First-principles data

formula & system & functional & remark & result \\
\hline
free-standing ($\bar{1}$11) slab of monoclinic (P21/c) ZrO$_2$ with 6 cation layers & bare, doped with 2 Ga for Zr and 1 O vacancy per 44 Å² cell, dopants in the outermost cation layer & one-shot HSE06 on r2SCAN+rVV10 orbitals and geometries & not checked against measurements & Ga solution energy with β-Ga$_2$O$_3$ as the Ga source and monoclinic ZrO$_2$ as the sink 0.547 eV per Ga \\
isolated slab of 7 cation layers cleaved from bulk α-Al$_2$O$_3$ (corundum, R$\bar{3}$c) along the (0001) plane & indexed on a 4.8 × 4.8 × 13.0 Å cell, 2×2 cell, bare, doped with 1 Ga for Al per 78 Å² cell, dopants in the middle layers & one-shot HSE06 on r2SCAN+rVV10 orbitals and geometries & not checked against measurements & solution energy (taking up β-Ga2O3 and giving off corundum) 0.209 eV per Ga \\